Computed values

- tantalum (Ta) [Im-3m], antimony replacing tantalum at the pure screw (1/2)⟨111⟩ dislocation, slip vector 1/2⟨111⟩, line sense along ⟨111⟩, one defect per 8.5 Å of dislocation length: DFT-PBEsol distance from Sb to its nearest atom (at the core) 2.81 Å, Löwdin charge of Sb (at the core) 0.07 e, distance of its best site from the core's centre 3.0 Å, excess Voronoi volume of its best site in the clean core 0.6 %